First-principles data

PBE run on tetragonal Sr₂ZrSnO₆ in P4/mmm finished: heat of formation = -2.74 eV per atom
MACE-MPA-0 (machine-learned potential) run on rhombohedral CoNiSi₂Ge₂ in R3̄m, superlattice with a 4 + 4 repeat finished: G_VRH = 49.82 GPa, VRH-averaged elastic modulus E = 134.4 GPa, elastic constant C11 = 213.8 GPa, elastic constant C12 = 114.3 GPa, elastic constant C13 = 112.4 GPa, elastic constant C33 = 228.3 GPa
PBE+D3(BJ) run on BiAsSe2Te, sheet, two layers, parallel, Te over Bi (remark: doubtful) finished: electron affinity χ = 5.20 eV
rev-vdW-DF2 run on hexagonal Au₂AlPbO₄ in P6̄m2, superlattice with a 2 + 2 repeat finished: average DOS within approximately ±0.4 eV of the Fermi level = 0.251 states/eV per atom
rev-vdW-DF2 run on IrO₂ (iridium oxide), sheet, 2L, θ = 180°, O atop O finished: average DOS within approximately ±0.2 eV of the Fermi level = 0.836 states/eV per atom, bilayer binding energy = 0.219 J m⁻²
rSCAN run on tetragonal TiVCo₄Sn₂ in P4/mmm, superlattice with a 1 + 1 repeat finished: largest atomic spin magnetic moment = 1.201 μB
PBEsol run on InGaN2 in P3m1 finished: volume per atom = 13.4 A^3/atom
MACE-MPA-0 (machine-learned potential) run on hexagonal WRu₂Co in P6̄m2 finished: G_VRH = 108.1 GPa, VRH-averaged elastic modulus E = 289.4 GPa, elastic constant C11 = 433.4 GPa, elastic constant C12 = 206.7 GPa, elastic constant C13 = 227.1 GPa, elastic constant C33 = 525.1 GPa